orthorhombic Zn11Pr3 (space group Immm) was studied in r²SCAN, where its hyperbolic bandwidth equals 0.00 eV and its interband ε_2 averaged over 800–2500 nm equals 45.
Within r²SCAN, Ra2Ag5AmS6 (space group C2/m) is found to have a plasma frequency of 0.44 eV, a Fermi-surface rms average of v_F of 1.12 ×10⁵ m/s, a product of electrical resistivity ρ and carrier mean free path λ of 338 ×10⁻¹⁶ Ω m², a ħω_p,min of 0.30 eV, a maximum Drude plasma frequency of 0.63 eV and a resistivity scaling figure of merit ρλ for the best axis of 191 ×10⁻¹⁶ Ω m².
Within r2SCAN+rVV10 shifted to the HSE06 gap, Cs4Ce3NdS8 (space group R-3m) is found to have a RI (long-wavelength limit) of 2.01, an optical permittivity ε_opt of 4.06, a RI at 589 nm of 2.07, an optical birefringence (λ → ∞) of 0.069, an optical birefringence at 589 nm of 0.082 and an Abbe number V_d of 22.
Within r2SCAN shifted to the HSE06 gap + spin-orbit coupling, AgBiP2Se6 (space group R-3) is found to have a RI (long-wavelength limit) of 3.17, an optical permittivity ε_opt of 10.1, a RI at 589 nm of 4.07, an optical birefringence (λ → ∞) of 0.454, an optical birefringence at 589 nm of 0.987 and an energy at which direct absorption first reaches 1 per micrometre of 1.70 eV.